DFT results

| compound | space group | method | result |
|---|---|---|---|
| KTl2MgF5 | Immm | r2SCAN meta-GGA | potassium electric field gradient (V_zz) 1.64 ×10²¹ V/m²; (V_xx − V_yy)/V_zz at the K site 0.34; magnitude of C_Q(K) 2.39 MHz; frequency of the uppermost K NQR line 1.22 MHz; thallium electric field gradient (V_zz) -5.69 ×10²¹ V/m²; (V_xx − V_yy)/V_zz at the Tl site 0.96 |
| SrCu2BSe4 | I-42m | r2SCAN meta-GGA | strontium electric field gradient (V_zz) 0.99 ×10²¹ V/m²; (V_xx − V_yy)/V_zz at the Sr site 0.00; magnitude of C_Q(Sr) 7.28 MHz; frequency of the uppermost Sr NQR line 1.21 MHz; copper electric field gradient (V_zz) 1.14 ×10²¹ V/m²; (V_xx − V_yy)/V_zz at the Cu site 0.00 |
| La2CoGe3 | P6/mmm | r2SCAN meta-GGA | cobalt electric field gradient (V_zz) -8.14 ×10²¹ V/m²; (V_xx − V_yy)/V_zz at the Co site 0.54; magnitude of C_Q(Co) 82.6 MHz; frequency of the uppermost Co NQR line 17.2 MHz; germanium electric field gradient (V_zz) 9.12 ×10²¹ V/m²; (V_xx − V_yy)/V_zz at the Ge site 0.18 |
| NaZnSbSe3 | P21/m | r²SCAN+rVV10 | sodium electric field gradient (V_zz) 0.22 ×10²¹ V/m²; (V_xx − V_yy)/V_zz at the Na site 0.73; magnitude of C_Q(Na) 0.563 MHz; frequency of the uppermost Na NQR line 0.306 MHz; zinc electric field gradient (V_zz) 0.95 ×10²¹ V/m²; (V_xx − V_yy)/V_zz at the Zn site 0.36 |